r²SCAN+rVV10 run on adsorbed Cu_3 cluster on the clean (001) surface of C54-type TiSi2, lowest form found, including any reaction with the surface (remark: may include a change of the surface itself; it reacts with the surface, and a lower structure may well be missing; the thin slab distorts; the surface is metastable, as it has a lower form) finished: cluster net charge from Bader analysis = -1.42 e, binding energy of the cluster to the surface, relative to the free cluster in the same frozen geometry (positive if bound) = 10.82 eV